Calculated properties

At the PBEsol level, Y6AuCd (Pm-3) (6 GPa) shows a calculated band gap of 0.00 eV. According to MACE-MPA-0 (machine-learned potential), beta-LiAl (biaxial ε_∥ = +1%, (111) plane) (remark: without LO-TO splitting) has a maximum zone-center phonon frequency (no LO-TO splitting) of 356 cm-1.